- the gas-phase addition VOCl3 + NH3 → V(NH2)(OH)Cl3: transition-state theory with Eckart tunneling on CCSD(T)//ωB97X-D3(BJ) (remark: not checked against measurements; may be far slower at low pressure; its basis overbinds saddles with such heavy atoms, so the barrier is probably too low) log₁₀[k_∞(100 °C)/(cm³ molec⁻¹ s⁻¹)] -38.7, log₁₀[k_∞(200 °C)/(cm³ molec⁻¹ s⁻¹)] -33.5, log₁₀[k_∞(300 °C)/(cm³ molec⁻¹ s⁻¹)] -30.0, log₁₀[k_∞(400 °C)/(cm³ molec⁻¹ s⁻¹)] -27.5
- gas-phase reaction H2O + Si(OH)3(Si(OH)3) → SiH(OH)3 + Si(OH)4, second reactant: a molecular model of an oxygen vacancy, which is an Si-Si bond; surface modeled: silica: ωB97M-V//ωB97X-D3(BJ) (remark: not checked against measurements) enthalpy of reaction at 298 K -140.8 kJ mol⁻¹, reaction free energy ΔG at 100 °C and 1 bar -148.9 kJ mol⁻¹, reaction free energy ΔG at 200 °C and 1 bar -151.7 kJ mol⁻¹, reaction free energy ΔG at 300 °C and 1 bar -154.7 kJ mol⁻¹, reaction free energy ΔG at 400 °C and 1 bar -157.7 kJ mol⁻¹
- otherwise hydrogen-covered (000-1) face of 4H-SiC with bilayer steps, reaction SiCl2(g) + CH3* → CH2(SiHCl2)* (insertion in a surface bond) at a surface Si atom at a step's edge, a neighbouring Si bears H, 2.62 nm² cell: r²SCAN+rVV10 (remark: not checked against measurements) reactant adsorption energy (negative if bound) -0.71 eV, product energy referenced to the separated reactants -1.97 eV
- TiSi2(131) surface step TiI4(ad) → TiI3(ad) + I(ad) (Strukturbericht C54, Si/Ti-terminated, cell edges a < b < c): RPBE//rev-vdW-DF2 (remark: this method puts whole depositions too far uphill) energy change of the surface reaction, each species adsorbed on its own -0.87 eV
- ferroelectric t-PbTiO3(001) (P4mm) between (001)-oriented vanadium plates with no voltage across them, 16 cation planes thick, ending in TiO2 below and PbO above, bcc V strained to fit the film, abrupt single-domain model, polarized away from the top interface: LDA on r²SCAN+rVV10 geometries (remark: not checked against measurements; the electrode is strained by up to 7.9%; sensitive to the k-mesh; carriers spilled into the film in r2SCAN+rVV10, so barriers and fields reflect a pinned band edge, not the interface) out-of-plane electric field in the film (negative when opposite to the polarization) -1.0 MV/cm
- wurtzite GaN (P63mc), vacancy of Ga, net spin 2 μB at charge -1 and 1 μB at charge -2: DD-r²SCAN + one-dimensional multiphonon theory with HSE06 coupling (remark: from an extrapolated curve; other routes probably dominate; such values missed their lab check badly, and real capture can be far faster) σ_p (direct multiphonon, 300 K, q = -2) 1.7e-22 cm²
- gaseous SiMe2(tBu)⁺, singlet, cation of: (tert-butyl)dimethylsilicon: ωB97X-D3(BJ) Hirshfeld charge on Si 0.66 e, Hirshfeld fragment charge per coordinated methyl group 0.07 e, Hirshfeld charge of the tBu ligand 0.19 e
- lanthanum interstitial in amorphous Si2N2O, mean over cells' lowest sites: HSE06 on r²SCAN geometries (remark: not checked against measurements; a learned potential made the glass; the guest binds to a flaw of the glass in some cells) E(3+/+) - E_VBM 1.31 eV
- layered hexagonal Al0.67Sc0.33N doped with 16.7 cat% B, held flat, clamped to the wurtzite phase's (0001) plane at +1% biaxial strain, one quasi-random Al24Sc16B8N48 cell: r2SCAN (remark: not checked against measurements) relative energy with respect to the wurtzite film 182.8 meV per formula unit
- H-terminated Si0.5Ge0.5(100)-(2×1) with one H per dimer atom, reaction Si-H* + Ti(OiPr)4 → Si-Ti(OiPr)3* + iPrOH (ligand exchange on a hydrogen-ended surface), 1.22 nm² cell: HSE06-D3(BJ)//r²SCAN+rVV10 (remark: not checked against measurements; one random arrangement of the alloy) reactant adsorption energy (negative if bound) -1.00 eV, reaction energy with both reactants and products at infinite separation 0.06 eV, E(adsorbed products) − E(separated reactants), before desorption -0.30 eV, desorption energy of the gaseous product 0.36 eV
- tantalum monophosphide (#109): rev-vdW-DF2 volume 16 Å3/atom
- hydrogenated amorphous silicon carbon nitride (SiCN:H) with 39 at.% H (model composition Si36N22C28H54), reaction Si-C + HF → Si-F + H-C of one molecule with one Si-C bond, at one 1.87 Å bond picked for a low transition state, with the attacked Si bonded to 4 C, and the leaving C to 1 H and 3 Si at angles of 85°, 104° and 123° to the bond, in the product: r²SCAN+rVV10 (remark: the glass is a bond-switching model) Si–C distance (attacked atom to leaving atom) 2.99 Å, Si–F_mol distance at the attacked Si 1.63 Å, separation of the migrating hydrogen from the molecule-derived fluorine 2.13 Å, distance between the leaving-group carbon and the transferring hydrogen 1.09 Å
- N2 as a molecular interstitial in an amorphous oxide with cation composition In:Ga = 1:5, at a site beside a void where it rests at charge 0 as an N2 molecule, with N bonded to no metal, and N bonded to no metal, Fermi level at the conduction band minimum, against N2 gas: DD-PBE0 (remark: a learned potential made the glass; not checked against measurements; without dispersion; one site in one model) defect formation energy, q = 0 1.53 eV
- a free-standing (100) film of 6 cation layers cut from polar orthorhombic (Pca21) HfO2, polar axis c, at +3% biaxial strain, bare: HSE06 on r²SCAN+rVV10 geometries (remark: not checked against measurements; it may have no barrier to the lower form; only metastable) surface formation energy (mean of both faces, relative to the equally strained crystal) 1.3 J/m^2, ΔE vs. unstrained bulk m-phase (P21/c) 527.1 meV per cation, absolute electrostatic potential energy difference between the vacuum regions on either side of the slab 0.00 eV
- methylated a-SiO2 (SiOCH model) with 2.8 Si-CH3 and 1.4 OH per nm², bis(ethylcyclopentadienyl)ruthenium adsorbed on a full inhibitor layer of butanoic acid (bound by nPrCOOH + OH* → C4H7O2* + H2O; 0.7 per nm²), 1.45 nm² cell: transition-state theory on rev-vdW-DF2//r²SCAN+rVV10 (remark: not checked against measurements; one patch of a glass that a learned potential made; the slab may have a lower form; with estimated vibrations) base-10 logarithm of the rate constant for desorption of the intact molecule in s⁻¹ at 150 °C 12.2
- CH3C(CH2)NCHC adsorbed on Si-terminated CoSi2(111): rev-vdW-DF2 sum of net atomic Bader charges over the adsorbate -1.82 e, ΔΦ_ads at an area of 1.12 nm² per adsorbate -1.15 eV, highest harmonic vibrational frequency of the adsorbate 3060 cm⁻¹
- the gas-phase dissociation TeH(SiMe3) → Te(SiMe3) + H: CCSD(T)//ωB97X-D3(BJ) (remark: not checked against measurements) dissociation energy at 0 K 2.74 eV
- CH4 adsorbed on the hydroxylated anatase TiO2 (001) surface (4.7 terminal OH nm⁻²), coverage 0.78 per nm², intact: RPA+rSE@PBEsol//r²SCAN+rVV10 (remark: not checked against measurements; the real surface's reconstruction is left out) adsorption energy (negative if bound) -0.19 eV
- metal-ferroelectric-metal stack of (001)-oriented Pca2_1 Hf0.5Zr0.5O2 and Si-terminated MoSi2(001) at zero bias, 8 cation planes thick, ordered alloy, tetragonal MoSi2 strained to fit the film, abrupt single-domain model, polarization counted from cubic fluorite, at the interface that the polarization points toward: r²SCAN+rVV10 (remark: not checked against measurements; the film reconstructed here) areal density of Hf(film)–Si(electrode) contacts 7.6 per nm², closest Hf(film)···Si(electrode) contact 2.72 Å, avg. contact length, film Hf to electrode Si 2.91 Å, areal density of Zr(film)–Mo(electrode) contacts 1.9 per nm², closest Zr(film)···Mo(electrode) contact 3.40 Å, avg. contact length, film Zr to electrode Mo 3.40 Å
- fluorinated α-Al2O3(0001) (15.3 bridging F/nm²) after adsorption of 4.4 HF/nm², 1.37 nm² cell: r²SCAN+rVV10 (remark: a rebuilt layer, which a real surface needn't reach) number of severed backbonds in the slab cell 6
- an O vacancy near the interface of amorphous ZrO2 on amorphous Al2O3, 0.6 Å into the amorphous ZrO2 from interface 2, at a site bonded to 1 Al + 3 Zr: r2SCAN (remark: one site in one model; shallow levels aren't counted; a nearby site is lower; a lower state of another sort isn't counted; a lower structure may be missing) lowest-formation-energy charge state with the Fermi level at the valence band edge of amorphous ZrO2 2 e, stable charge state at the CBM of amorphous ZrO2 0.00 e
- gaseous Co(tmeda)Cl2, 10 Pa in 100 Pa of N2, tmeda: tetramethylethylenediamine: unimolecular rate theory on CCSD(T)//PBE0-D3(BJ) (remark: the same calculation in ωB97M-V missed its lab check on main-group rates) log10 of an upper bound on the summed rates of all one-step unimolecular decomposition channels in s⁻¹ at 100 °C -15.4, log10 of an upper bound on the summed rates of all one-step unimolecular decomposition channels in s⁻¹ at 200 °C -8.2, log10 of an upper bound on the summed rates of all one-step unimolecular decomposition channels in s⁻¹ at 300 °C -3.5, log10 of an upper bound on the summed rates of all one-step unimolecular decomposition channels in s⁻¹ at 400 °C -0.3, minimum possible temperature for the overall single-step unimolecular decomposition rate to reach 0.01 s⁻¹ 345 °C
- HCN on N-precovered Ru(0001) (5.9 N/nm²), 1.02 nm² cell: rev-vdW-DF2 (remark: this method missed its lab check on clean surfaces) adsorption energy E_ads (negative = bound) -1.21 eV, adsorption energy penalty vs. the clean surface (positive = weaker binding) 0.84 eV
- amorphous Si3N4 with 4.3 NH2 and 4.3 NH per nm², reaction Mo(CO)6 → Mo(CO)5* + CO at a full inhibitor layer of acetylacetone (enol) (bound by Hacac + NH2* → C5H7O2* + NH3; 3.4 per nm²), less one molecule per cell,, 1.16 nm² cell, gas at 10 Pa: transition-state theory on HSE06-D3(BJ)//r²SCAN+rVV10 (remark: not checked against measurements; from a constrained structure, not a true saddle; its edge-sharing tetrahedra may be unusually reactive; one patch of a glass that a learned potential made; the slab has a lower form; with estimated vibrations) lg(k/s⁻¹) for the reaction starting from the adsorbed state, 250 °C -7.8
- InGaZnO4 in a low-density amorphous state at 5.24 g/cm³, O atom (bonded to 1 In, 1 Ga and 2 Zn; 3.17 Å from the defect) at an O vacancy holding one H (charge -1; as H on metal; the missing O was bonded to 2 In and 1 Zn; nearest metals In at 1.6 Å, In at 1.8 Å, Zn at 2.2 Å, Zn at 2.6 Å and In at 3.4 Å): r2SCAN (remark: such values missed their lab check; a learned potential made the glass; metals trap two of the electrons, and in HSE06 such forms are almost never as stable as charge +1) ¹⁷O NMR quadrupolar coupling parameter C_Q 3.12 MHz, asymmetry parameter of the nuclear quadrupole interaction 0.55
- [Co(NH3)3(H2O)3]³⁺(aq), octahedral, singlet: ωB97M-V/SMD//B3LYP-D4 with no outer waters (remark: a species may have a lower form) Co–NH3 Wiberg bond index 0.50, Co–OH2 Wiberg bond index 0.27
- interstitial O at the coincidence interface of Si-terminated NiSi2(111) with Si-terminated 3C-SiC(111), one solute atom per 1.13 nm², matched at 9:13 surface cells, rotated by 13.9°, SiC strained by 2.9% and 2.9%: PBEsol (remark: the same calculation in r2SCAN missed its lab check; an idealized interface, with no sites tried inside the SiC; the conductor would break within itself first) Rice-Wang ΔW_sep per solute, solute retained on the cleaved NiSi2 surface (< 0 embrittling) 0.60 eV
- (100) surface of tetragonal (P42/nmc) ZrO2, indexed on the primitive cell, bare, lowest termination found: r²SCAN+rVV10 (remark: not checked against measurements) surface energy 1.65 J/m²
- gaseous Ni(EtCp), name: (ethylcyclopentadienyl)nickel: ωB97X-D3(BJ) E_ZPE 3.802 eV
- unmodified tantalum (110), ordered monolayer of the thiol C4H10S (R-SH → RS* + ½ H2, R = butyl), 5.21 molecules per nm², 2 per cell: optB88-vdW on rev-vdW-DF2 geometries (remark: this kind of calculation missed its lab check; such changes were mostly too negative; noisy by about 0.05 eV) coating-induced work function change -2.55 eV
- 2H-phase WS2 (P63/mmc) with 2% V-for-W substitution (dopant concentration 3.7×10²⁰ cm⁻³), bulk layered crystal, periodic array of neutral dopants, at the undoped r2SCAN+rVV10 lattice, no spin-orbit coupling: TASK on r²SCAN+rVV10 geometries (remark: the same calculation in HSE06 missed its lab check) hole optical mass from rigid-band filling of the pure host to the same carrier concentration 0.686 m_0, unscreened plasmon energy of the undoped host at matched hole density in the rigid-band approximation (RBA) 0.860 eV
- aqueous cleavage of the Si-O bond of Si(OH)3-OCH3 (a cluster model of deposited SiO2) by acid hydrolysis with H3O⁺, 3 further explicit waters, etchant at 1 mol/L, associative path: DLPNO-CCSD(T)/CBS//B3LYP-D4 plus ωB97M-V/SMD solvation (remark: this method missed its lab check; probably too high, as the hydronium must stay beside the bond) Gibbs energy change ΔG for forming the prereaction complex from the separated reactants at 25 °C 28.1 kJ mol⁻¹, relative Gibbs energy of TS1 (Si-O bond forming and H transfer, 25 °C, separated reactants taken as zero) 71.4 kJ mol⁻¹, ΔG(INT) vs. separated reactants (adduct, 25 °C) 55.6 kJ mol⁻¹, Gibbs free energy ΔG at 25 °C of the second transition state, in which the Si–O bond breaks and H is transferred, referenced to infinitely separated reactants 68.9 kJ mol⁻¹, Gibbs energy ΔG of the post-reactive complex relative to the reactants at infinite separation (25 °C) 29.5 kJ mol⁻¹